{"formula": "Pb2 S2 Se1 Sr2 Te1", "sg": "Pm", "xc": "RPA@r²SCAN", "mixing energy relative to SrPbSSe and SrPbSTe in the R3m structure [meV per atom]": 17.76}